{"compound": "PbSc2Te3Se", "space_group": "Pnma", "method": "r²SCAN with the gap of HSE06, with independent particles", "imaginary part of the film's refractive index at 365 nm": 2.34, "refractive index n of the film at 365 nm": 3.42}